compound; symmetry; functional; volume [Å³/atom]
Cr(SO4)F; C2/c; r2SCAN+U; 11.8
LaLiO6Ti2; Pmmm; r2SCAN meta-GGA; 11.8
Mn2O8Sr3; R-3m; r2SCAN+U; 13.7
NaLi2Bi; Fm-3m; HSE06 hybrid DFT; 20.9